- InGaZnO4 (space group P2/m), Al on Ga's site next to interstitial O, Ga and Zn ordered in rows, charge -2, C1 symmetry: PBEsol at r2SCAN's lattice (remark: the structure may be metastable in r2SCAN) mean separation of the defect's aluminum atom from 3 neighbouring oxygen atoms 1.803 Å, bond length r(O–Ga) in the defect centre 1.869 Å